Bi$_{2}$CaF$_{8}$ (#12) by r²SCAN shifted to the HSE06 gap + SOC -> long-wavelength refractive index 1.78, optical dielectric constant 3.15, real refractive index (589 nm) 1.81, birefringence in the long-wavelength limit 0.049, Δn at 589 nm 0.048, Abbe number (ν$_{d}$) 34